First-principles data

Q: What does r²SCAN give for an O atom (neighbours Ga at 1.91 Å (which has 4 O), In at 2.08 Å (5 O), Zn at 2.19 Å (4 O), In at 2.38 Å (3 O); 2.98 Å from the defect) at an O vacancy holding one H (charge -1; as H on metal; the missing O was bonded to 3 In and 1 Zn; nearest metals In at 2.1 Å, Zn at 2.3 Å, In at 2.5 Å, In at 2.8 Å and Ga at 3.0 Å) in InGaZnO4 in the amorphous phase (remark: not checked against measurements; a learned potential made the glass; it may ionize in a larger cell; metals trap two of the electrons, and in HSE06 such forms are almost never as stable as charge +1; includes a lasting rearrangement of the glass; without the cell's charged background, about 0.2 eV higher per unit of positive charge; with the core hole its sign may differ)?
A: The initial-state O 1s core-level binding energy shift relative to the O average in the defect-free film is 0.74 eV and the O 1s BE shift (initial state only, same atom, defective minus pristine) is 0.72 eV.

Q: What does transition-state theory on r²SCAN+rVV10 give for an isolated Al adatom on single-layer MoS2 (remark: this method missed its lab check on barriers; may depend on the cell and k-mesh)?
A: The adatom hop rate per path along the easy diffusion direction at 25 °C is 2.2e+09 s⁻¹, the adatom hop rate per path along the easy diffusion direction at 100 °C is 1.1e+10 s⁻¹, the adatom hop rate per path along the easy diffusion direction at 250 °C is 6.4e+10 s⁻¹ and the adatom hop rate per path along the easy diffusion direction at 400 °C is 1.7e+11 s⁻¹.

Q: What does rev-vdW-DF2//r²SCAN+rVV10 give for the etch step (*O)SiF3 + HCOOH(g) → *OH + SiF3(OCHO)(g) (HCOOH breaking the last Si-O back bond; once the site has reacted with 2 HF) on OH-terminated amorphous SiO2 (4.1 OH nm⁻²) (at the Si atom initially coordinated to three F at 1.56, 1.57 and 1.57 Å and one O at 1.60 Å, breaking the 1.60 Å bond, 1.45 nm² supercell) (remark: r2SCAN+rVV10 missed its lab check on barriers; a better way to the gas may need less; a higher saddle may lie on the way; one patch of a glass that a learned potential made; one site of one small amorphous model; the saddle covers only a later part of the step; the surface is metastable, as it has a lower form)?
A: The overall barrier height (greatest energy of any state above any preceding one, desorption steps included) is 1.12 eV.

Task: estimate the ωB97M-V//ωB97X-D3(BJ) result for gaseous SnH2(SiMe3) (name: dihydrido(trimethylsilyl)tin) (remark: not checked against measurements).
Answer: IP_ad 6.59 eV

Q: What does CCSD(T) with measured sublimation enthalpies and rev-vdW-DF2's formation energy of the solid give for the reaction MoCl5(g) + 13/2 Si2Cl6(g) → MoSi2(s) + 11 SiCl4(g)?
A: The enthalpy of reaction at 298 K is -7.59 eV.

Q: What does HSE06 on r²SCAN geometries give for an O vacancy holding one H (charge 0; as H on metal; the missing O was bonded to 3 Ga; nearest metals Ga at 1.6 Å, Ga at 1.9 Å, Ga at 2.1 Å, Ga at 3.6 Å and Ga at 3.6 Å) in amorphous Ga-Zn oxide (Ga:Zn = 2:1) (remark: not checked against measurements; a learned potential made the glass; this form is never the stable one in HSE06)?
A: The In, Ga and H hyperfine-induced ESR width (SD of the full spectrum about its centre) is 71.5 mT, the second-moment width √M2 of the full In, Ga and H ESR hyperfine envelope omitting the nucleus with the largest share of M2 is 47.6 mT and the spin participation number divided by the number of atoms in the cell (N ≈ 170) is 0.045.

Q: What does r²SCAN molecular dynamics give for one impact of a neutral 50 eV Ar atom on bare (110) face of W (incident perpendicular to a 0 K slab, targeted 0.1 Å from the uppermost W atom, undeflected path passing 0.10 Å from a top W atom and 1.48 Å from one 2.1 Å below the top) (remark: one trajectory, not a mean)?
A: The final kinetic energy of the remaining atoms after 421 fs is 6.04 eV, the increase in potential energy at the end of the 421 fs run is 11.22 eV and the final energy loss to the surrounding solid through damping after 421 fs is 9.39 eV.

Task: estimate the r²SCAN result for the complex formed by a nitrogen interstitial and bismuth on a lattice site in diamond cubic Si [Fd-3m] (net charge 0 e) (remark: such values missed their lab check; one k-point can split like atoms by about 0.3 eV; the frozen core may make Si's shifts 10 to 20% too large).
Answer: ΔEB(Si 2p) w.r.t. perfect bulk (initial-state approx., 1 atom, 1.0 Å from defect center) 0.38 eV, ΔEB(Si 2p) w.r.t. perfect bulk (initial-state approx., 1 atom, 1.8 Å from defect center) -0.16 eV, initial-state EB(defective) − EB(pristine) for Si 2p, averaged over 2 atoms 2.9 Å from the defect center -0.03 eV, initial-state EB(defective) − EB(pristine) for Si 2p, averaged over 2 atoms 3.4 Å from the defect center -0.17 eV, initial-state EB(defective) − EB(pristine) for Si 2p, averaged over 2 atoms 3.7 Å from the defect center 0.14 eV and ΔEB(Si 2p) w.r.t. perfect bulk (initial-state approx., 1 atom, 3.9 Å from defect center) 0.04 eV